First-principles data

formula & symmetry & theory & square of the largest thickness-shear coupling factor k [%] & maximum effective transverse piezoelectric coefficient e$_{31}$,f [C m⁻²] & max. energy harvesting FoM [GPa] \\
\hline
CuFeS$_2$ & I$\bar{4}$2d, no. 122 & r2SCAN and HSE06 & 0.0 & 0.09 & 0.1 \\